{"formula": "GePtS₂Se₂", "sg": "P3m1", "case": "(0001) in-plane biaxial strain of -3%", "xc": "PBE+D3(BJ)", "total energy per atom referenced to zero strain [meV per atom]": 18.42, "mean biaxial stress (tension positive) [GPa]": -4.840}
{"formula": "Ge₃Sb₂Se₃Te₃", "sg": "C2/m", "case": "biaxially strained by +2.4% in the (001) plane, cell otherwise fixed", "xc": "MACE-MPA-0 (machine-learned potential)", "total energy per atom referenced to zero strain [meV per atom]": 10.14, "mean biaxial stress (tension positive) [GPa]": 2.280}
{"formula": "CoPtCu", "sg": "P3m1", "case": "(0001) in-plane biaxial strain of +3%", "xc": "EAM (force field)", "total energy per atom referenced to zero strain [meV per atom]": 19.90, "mean biaxial stress (tension positive) [GPa]": 8.176}
{"formula": "HfZrTiN₃", "sg": "P3m1", "case": "(0001) in-plane biaxial strain of -1.5%", "xc": "PET-MAD-S 1.6 (machine-learned potential)", "total energy per atom referenced to zero strain [meV per atom]": 5.873, "mean biaxial stress (tension positive) [GPa]": -5.694}
{"formula": "ZnSiS3", "sg": "Cc", "case": "+1.5% uniaxial strain along [001]", "xc": "DFT (PBEsol)", "total energy per atom referenced to zero strain [meV per atom]": 1.173, "σ (uniaxial, tension positive) [GPa]": 1.315}
{"formula": "HfZrSe₄", "sg": "I-4m2", "case": "+3% uniaxial deformation along [001], cell otherwise fixed", "xc": "DFT (PBEsol)", "total energy per atom referenced to zero strain [meV per atom]": 2.591, "σ (uniaxial, tension positive) [GPa]": 1.101}
{"formula": "NaLi₂Bi₃S₆", "sg": "C2/m", "case": "biaxially strained by +3% in the (010) plane, cell otherwise fixed", "xc": "DFT (PBE)", "total energy per atom referenced to zero strain [meV per atom]": 10.91, "mean biaxial stress (tension positive) [GPa]": 2.363}
{"formula": "WMo₃N₄", "sg": "P-3m1", "case": "biaxially strained by +2% in the (0001) plane, cell otherwise fixed", "xc": "PET-OMAD-S (machine-learned potential)", "total energy per atom referenced to zero strain [meV per atom]": 17.99, "mean biaxial stress (tension positive) [GPa]": 14.01}
{"formula": "GeBiSbS₄", "case": "freestanding sheet, in-plane uniaxial ε = +4%, ⊥ shortest lattice translation, other dimensions kept constant", "xc": "rev-vdW-DF2", "total energy per atom referenced to zero strain [meV per atom]": 7.256, "uniaxial stress (tension positive) [N/m]": 3.264}
{"formula": "Ga₂AlAs₂Sb", "sg": "P3m1", "case": "+1.5% uniaxial deformation along [11-20], cell otherwise fixed", "xc": "DFT (LDA)", "total energy per atom referenced to zero strain [meV per atom]": 1.983, "σ (uniaxial, tension positive) [GPa]": 1.770}
{"formula": "TaNb₂CN₂", "sg": "Immm", "case": "+1.5% [010] uniaxial strain", "xc": "PET-OMAD-S (machine-learned potential)", "total energy per atom referenced to zero strain [meV per atom]": 4.154, "σ (uniaxial, tension positive) [GPa]": 8.123}
{"formula": "Y₄Bi₃Sb", "sg": "Pm-3m", "case": "shear strain of +4.5% between the [110] and [001] directions", "xc": "DFT (r2SCAN)", "remark": "doubtful", "total energy per atom referenced to zero strain [meV per atom]": 3.727}